First-principles data

r²SCAN+rVV10 predicts that Cmc21 Rb2S3(010) on Pca21 HfO2(110) has a work of interfacial separation of 0.87 J/m2, a closest atomic contact across the interface of 2.57 angstrom and an interface dipole barrier of -2.03 eV.
r2SCAN meta-GGA gives LaC2 on BAs(001) an areal energy density of the interface of -0.56 J/m2.